Calculated properties

| Compound | Case | Functional | Remark | Result |
|---|---|---|---|---|
| low-density a-InGaZnO4 (ρ = 5.53 g/cm³) | In atom (neighbours O at 2.09, 2.10, 2.13 and 2.18 Å; nearest metal In at 3.04 Å; 2.18 Å from the defect) at an O vacancy (charge +1; the missing O was bonded to 4 In; nearest metals In at 2.2 Å, In at 2.3 Å, In at 2.5 Å, In at 2.5 Å and Ga at 3.5 Å) | HSE06 on r2SCAN geometries | a learned potential made the glass; this form is never the stable one in HSE06 | s-projected atomic spin population (PAW sphere) 0.066 electrons; p-electron spin moment of the atom within its PAW sphere 0.028 electrons; d-orbital spin population in the atom's PAW sphere 0.009 electrons |
| amorphous In-Ga-Zn oxide (In:Ga:Zn = 1:3:2) | Zn atom (neighbours O at 1.88, 1.91 and 2.20 Å; nearest metal Ga at 2.74 Å; 4.56 Å from the defect) at an O vacancy holding one H (charge 0; as H on metal; the missing O was bonded to 3 Ga; nearest metals Ga at 1.9 Å, Ga at 1.9 Å, Ga at 2.5 Å, Ga at 3.3 Å and Ga at 3.3 Å) | HSE06 on r2SCAN geometries | a learned potential made the glass; this form is never the stable one in HSE06 | s-projected atomic spin population (PAW sphere) 0.040 electrons; p-electron spin moment of the atom within its PAW sphere 0.045 electrons; d-orbital spin population in the atom's PAW sphere 0.014 electrons |
| amorphous indium zinc oxide with an atomic In:Zn ratio of 1:5 | In atom (neighbours O at 2.13, 2.13, 2.15, 2.17 and 2.18 Å; nearest metal Zn at 2.97 Å; 5.35 Å from the defect) at an O vacancy (charge +1; the missing O was bonded to 4 Zn; nearest metals Zn at 1.9 Å, Zn at 1.9 Å, Zn at 2.0 Å, Zn at 2.1 Å and Zn at 3.5 Å) | DFT (r2SCAN) | a learned potential made the glass; it may ionize in a larger cell; this form is never the stable one in HSE06 | s-projected atomic spin population (PAW sphere) 0.002 electrons; p-electron spin moment of the atom within its PAW sphere 0.000 electrons; d-orbital spin population in the atom's PAW sphere 0.000 electrons |
| amorphous In-Ga oxide (In:Ga = 1:1) | In atom (neighbours O at 2.09, 2.10, 2.11, 2.13, 2.23 and 2.31 Å; nearest metal Ga at 2.99 Å; 2.71 Å from the defect) at interstitial H (charge 0; as H on metal; nearest metals Ga at 1.9 Å, Ga at 2.5 Å, In at 2.7 Å, Ga at 2.7 Å and In at 2.7 Å) | LAK on r2SCAN geometries | a learned potential made the glass; this form is never the stable one in HSE06 | s-projected atomic spin population (PAW sphere) -0.003 electrons; p-electron spin moment of the atom within its PAW sphere -0.003 electrons; d-orbital spin population in the atom's PAW sphere -0.001 electrons |
| amorphous indium gallium oxide with an atomic In:Ga ratio of 1:2 | H atom (neighbours Ga at 2.11 Å (which has 4 O); nearest O at 2.28 and 2.28 Å) with the most spin in its sphere at interstitial H (charge 0; as H on metal; nearest metals Ga at 2.1 Å, Ga at 2.5 Å, In at 2.5 Å, Ga at 2.6 Å and Ga at 3.1 Å) | DFT (r2SCAN) | a learned potential made the glass; this form is never the stable one in HSE06 | s-projected atomic spin population (PAW sphere) 0.324 electrons |
| amorphous In-Zn oxide (In:Zn = 5:1) | In atom (neighbours O at 2.10, 2.15, 2.16, 2.16 and 2.19 Å; nearest metal In at 2.93 Å; 2.15 Å from the defect) at an O vacancy (charge +1; the missing O was bonded to 4 In; nearest metals In at 1.9 Å, In at 2.1 Å, In at 2.4 Å, In at 2.9 Å and In at 3.7 Å) | DFT (r2SCAN) | a learned potential made the glass; it may ionize in a larger cell; this form is never the stable one in HSE06 | s-projected atomic spin population (PAW sphere) 0.016 electrons; p-electron spin moment of the atom within its PAW sphere 0.017 electrons; d-orbital spin population in the atom's PAW sphere 0.009 electrons |
| amorphous In-Ga oxide (In:Ga = 2:1) | Ga atom (neighbours O at 1.82, 1.84, 1.85 and 1.88 Å; nearest metal In at 3.05 Å; 4.75 Å from the defect) at an O vacancy (charge +1; the missing O was bonded to 2 In and 2 Ga; nearest metals Ga at 1.8 Å, In at 2.5 Å, Ga at 2.6 Å, In at 2.8 Å and Ga at 3.4 Å) | LAK on r2SCAN geometries | a learned potential made the glass; it may ionize in a larger cell; this form is never the stable one in HSE06 | s-projected atomic spin population (PAW sphere) 0.006 electrons; p-electron spin moment of the atom within its PAW sphere 0.005 electrons; d-orbital spin population in the atom's PAW sphere 0.001 electrons |
| amorphous oxide with a metal composition of In:Ga:Zn = 1:4:1 | Ga atom (neighbours O at 1.78, 1.82 and 1.83 Å; nearest metal Ga at 3.18 Å; 2.06 Å from the defect) at an O vacancy (charge +1; the missing O was bonded to 3 Ga; nearest metals Ga at 1.7 Å, Ga at 2.1 Å, Ga at 2.4 Å, Ga at 3.4 Å and In at 3.6 Å) | LAK on r2SCAN geometries | a learned potential made the glass; this form is never the stable one in HSE06 | s-projected atomic spin population (PAW sphere) 0.043 electrons; p-electron spin moment of the atom within its PAW sphere 0.055 electrons; d-orbital spin population in the atom's PAW sphere 0.008 electrons |
| amorphous Ga-Zn oxide (Ga:Zn = 5:1) | Ga atom (neighbours O at 1.83, 1.86, 1.87, 1.94 and 2.13 Å; nearest metal Ga at 2.91 Å; 5.11 Å from the defect) at an O vacancy (charge +1; the missing O was bonded to 3 Ga; nearest metals Ga at 1.9 Å, Ga at 2.1 Å, Ga at 2.4 Å, Ga at 2.4 Å and Ga at 3.2 Å) | HSE06 on r2SCAN geometries | a learned potential made the glass; this form is never the stable one in HSE06 | s-projected atomic spin population (PAW sphere) 0.002 electrons; p-electron spin moment of the atom within its PAW sphere 0.001 electrons; d-orbital spin population in the atom's PAW sphere 0.001 electrons |
| amorphous In-Ga-Zn oxide (In:Ga:Zn = 2:3:1) | O atom (neighbours Ga at 1.82 Å (which has 3 O), Ga at 1.85 Å (4 O), Zn at 1.95 Å (4 O); 3.03 Å from the defect) at an O vacancy (charge +1; the missing O was bonded to 2 In and 2 Ga; nearest metals Ga at 1.9 Å, In at 2.3 Å, Ga at 2.5 Å, In at 2.8 Å and In at 3.6 Å) | HSE06 on r2SCAN geometries | a learned potential made the glass; it may ionize in a larger cell; this form is never the stable one in HSE06 | s-projected atomic spin population (PAW sphere) 0.004 electrons; p-electron spin moment of the atom within its PAW sphere 0.035 electrons |
| amorphous gallium zinc oxide with an atomic Ga:Zn ratio of 2:1 | Ga atom (neighbours O at 1.86, 1.89 and 1.93 Å; nearest metal Zn at 2.80 Å; 1.69 Å from the defect) with the most spin in its sphere at an O vacancy (charge +1; the missing O was bonded to 3 Ga; nearest metals Ga at 1.7 Å, Ga at 2.4 Å, Zn at 3.3 Å, Zn at 3.4 Å and Ga at 3.5 Å) | DFT (r2SCAN) | a learned potential made the glass; this form is never the stable one in HSE06 | s-projected atomic spin population (PAW sphere) 0.163 electrons; p-electron spin moment of the atom within its PAW sphere 0.118 electrons; d-orbital spin population in the atom's PAW sphere 0.003 electrons |
| amorphous indium zinc oxide with an atomic In:Zn ratio of 2:1 | H atom (neighbours Zn at 1.72 Å (which has 4 O), In at 2.30 Å (6 O); nearest O at 2.40 and 2.52 Å) with the most spin in its sphere at interstitial H (charge 0; as H on metal; nearest metals Zn at 1.7 Å, In at 2.3 Å, Zn at 2.4 Å, Zn at 2.6 Å and In at 3.2 Å) | LAK on r2SCAN geometries | a learned potential made the glass; the structure isn't a minimum in HSE06; this form is never the stable one in HSE06 | s-projected atomic spin population (PAW sphere) 0.203 electrons |